Computed values

formula  system  theory  remark  Bader charge on Zr in the ground state [e]  net Bader charge of the core-ionized zirconium atom, core-hole charge included [e]
clean (-111)-oriented monoclinic ZrO2 surface  surface Zr atom (bonded to 5 O, and to F of the adsorbate; 1.0 Å below the adsorbate-free surface's top heavy atom) beside reacted NF3 (split into NO (with O from the slab, with no bond to the surface) and 3 × F (on Zr)), coverage = 0.75/nm2  r²SCAN on r²SCAN+rVV10 geometries  other products may be lower  2.66  2.71